First-principles data

chalcopyrite zinc tin antimonide by optB88-vdW (remark: without LO-TO splitting) -> top optical phonon 191 cm-1
ordered WSe0.75Te1.25 in Pm, #6 by rev-vdW-DF2 -> density 9.444 g/cm³, mean distance to the nearest neighbour 2.630 Å, lattice constant a 5.966 Å, lattice constant b 3.447 Å, lattice constant c 13.77 Å, β of the conventional cell 90.02 °